Calculated properties

## NaCl-type TmN (100)/rhombohedral CaPdF₆ (123̄2) heterostructure
r2SCAN+rVV10 with HSE06 band edges results
remark: 4f levels left out
VBO (TmN − CaPdF₆): 3.55 eV
CBO (TmN − CaPdF₆): 0.05 eV

## chalcopyrite MgGeAs₂ (100)/trigonal PtS₂ (0001) heterostructure
r2SCAN+rVV10 with HSE06 band edges results
VBO (MgGeAs₂ − PtS₂): -0.11 eV
CBO (MgGeAs₂ − PtS₂): 0.20 eV

## cubic TbNiSb (100)/cubic ScN (100) heterostructure
r2SCAN+rVV10 with HSE06 band edges results
remark: 4f levels left out
VBO (TbNiSb − ScN): 0.59 eV
CBO (TbNiSb − ScN): 0.12 eV

## SiC (111)A [F4̄3m]/cubic GaN (111)B heterostructure, coincidence cell 4
r2SCAN+rVV10 results
remark: not checked against measurements
VBO (SiC − GaN): 1.11 eV
CBO (SiC − GaN): 0.65 eV
experiment: the interface of SiC with GaN: valence band offset = 1.02 eV (in size, on 6H-SiC, type-II), conduction band offset = 0.62 eV (in size, on 6H-SiC, type-II)

## hexagonal WSe₂ (0001)/orthorhombic RuSb₂ (010) heterostructure
r2SCAN+rVV10 with HSE06 band edges results
VBO (WSe₂ − RuSb₂): 0.16 eV
CBO (WSe₂ − RuSb₂): 1.06 eV

## P63mc ZnO(10-10) on F-43m SiC(111)B
r2SCAN+rVV10 with HSE06 band edges results
VBO (ZnO − SiC): -2.28 eV
CBO (ZnO − SiC): -1.98 eV
experiment: the interface of SiC with ZnO (wurtzite): conduction band offset = 1.01 eV (in size, film, on 6H-SiC, type-II, XPS); the interface of ZnO with SiC (4H): valence band offset = 1.61 eV (in size, (0001) face, type II, 8 degree miscut substrate, photoemission)

## cubic GaSb (110)/cubic AlSb (110) heterostructure
r2SCAN+rVV10 results
VBO (GaSb − AlSb): 0.43 eV
experiment: the interface of GaSb with AlSb: valence band offset = 0.4 eV (in size, superlattice, photoemission)

## tetragonal AgGaSe₂ (110)/tetragonal MgSiAs₂ (110) heterostructure
HSE06 results
remark: not checked against measurements
VBO (AgGaSe₂ − MgSiAs₂): -0.27 eV
CBO (AgGaSe₂ − MgSiAs₂): -0.62 eV